DFT results

Measurements on Sr(N3)2 (Fddd) find a formation enthalpy of 1.7 kcal/mol. LDA gives Sr(N3)2 (space group Fddd) (compare: mixture) a LDA equilibrium volume of 13.79 Å³/atom and an energy of formation ΔEf (DFT-LDA) of -0.477 eV per atom.